{"formula": "Cr₂SeS₂", "sg": "C2/c", "xc": "r2SCAN", "formation energy per atom [eV/atom]": -0.96}
{"formula": "ZnGeF₆", "sg": "R-3", "xc": "r2SCAN", "formation energy per atom [eV/atom]": -2.65}
{"formula": "NiMnF₄", "sg": "P2₁2₁2", "xc": "r2SCAN+U", "formation energy per atom [eV/atom]": -2.62}
{"formula": "Mg₂IrCu", "sg": "Fm-3m", "xc": "r2SCAN", "formation energy per atom [eV/atom]": -0.26}
{"formula": "Li₂Pt", "sg": "P6₃/mmc", "xc": "r2SCAN", "formation energy per atom [eV/atom]": -0.40}
{"formula": "Th₂Pt₂In", "sg": "P4/mbm", "xc": "r2SCAN", "formation energy per atom [eV/atom]": -1.20}
{"formula": "Cu2AlBSe4", "sg": "I-4", "xc": "r2SCAN", "formation energy per atom [eV/atom]": -0.46}
{"formula": "SrCuCoF₇", "sg": "C2/c", "xc": "r2SCAN", "formation energy per atom [eV/atom]": -2.67}
{"formula": "CaFeVO₅", "sg": "C2/c", "xc": "r2SCAN", "formation energy per atom [eV/atom]": -2.57}
{"formula": "Ni2AlO4", "sg": "Fd-3m", "xc": "r2SCAN", "formation energy per atom [eV/atom]": -1.86}
{"formula": "brownmillerite Ba₂In₂O₅", "xc": "r2SCAN", "formation energy per atom [eV/atom]": -2.32}
{"formula": "Na₂LaFe₃O₉", "sg": "P-3m1", "xc": "r2SCAN", "formation energy per atom [eV/atom]": -1.90}
{"formula": "K₄Ra₂SnAs₄", "sg": "Cmc2₁", "xc": "r2SCAN+rVV10", "formation energy per atom [eV/atom]": -0.81}
{"formula": "RbLu₂OF₅", "sg": "I-4m2", "xc": "r2SCAN", "formation energy per atom [eV/atom]": -3.95}
{"formula": "Li₃Mg₅SnBi₃", "sg": "R3m", "xc": "HSE06", "formation energy per atom [eV/atom]": -0.46}
{"formula": "Y₆CoBi₂", "sg": "P-62m", "xc": "r2SCAN", "formation energy per atom [eV/atom]": -0.55}
{"formula": "Pb2CdO2Cl2", "sg": "C2/m", "xc": "r2SCAN+rVV10", "formation energy per atom [eV/atom]": -1.43}
{"formula": "Rb₂CoMnS₄", "sg": "C2", "xc": "r2SCAN", "formation energy per atom [eV/atom]": -1.02}
{"formula": "Li₂NiF₄", "sg": "Imma", "xc": "r2SCAN", "formation energy per atom [eV/atom]": -2.77}
{"formula": "CoPt₂O₃", "sg": "C2", "xc": "r2SCAN+U", "formation energy per atom [eV/atom]": -0.81}
{"formula": "LiAg₂PS₄", "sg": "I-42m", "xc": "r2SCAN", "formation energy per atom [eV/atom]": -0.52}
{"formula": "RbPbLuF₆", "sg": "P-6", "xc": "r2SCAN", "formation energy per atom [eV/atom]": -3.46}
{"formula": "ScFeSi", "sg": "Pnma", "xc": "r2SCAN", "formation energy per atom [eV/atom]": -0.61}
{"formula": "VW₂S₄Cl₂", "sg": "P-3m1", "xc": "r2SCAN+rVV10", "formation energy per atom [eV/atom]": -1.16}
{"formula": "TaVO4", "sg": "P21212", "xc": "r2SCAN+rVV10", "formation energy per atom [eV/atom]": -2.96}
{"formula": "rock salt RbF", "xc": "r2SCAN+U+rVV10", "formation energy per atom [eV/atom]": -2.90, "experiment": "formation enthalpy -557.7 kJ/mol (B1, 298.15 K)"}
{"formula": "rock-salt CaO", "sg": "Fm-3m", "xc": "r2SCAN+rVV10", "formation energy per atom [eV/atom]": -3.28, "experiment": "formation enthalpy -636 kJ/mol (298 K)"}
{"formula": "triclinic NaCuF₃", "xc": "r2SCAN", "formation energy per atom [eV/atom]": -2.32}
{"formula": "K2(N3)Br", "sg": "P4/mbm", "xc": "r2SCAN", "formation energy per atom [eV/atom]": -0.78}
{"formula": "EuUO₃", "sg": "Pnma", "xc": "r2SCAN", "formation energy per atom [eV/atom]": -3.40}
{"formula": "Ca₂Zr₃O₈", "sg": "Pm", "xc": "r2SCAN", "formation energy per atom [eV/atom]": -3.59}
{"formula": "ScZrSi2", "sg": "Amm2", "xc": "r2SCAN", "formation energy per atom [eV/atom]": -0.91}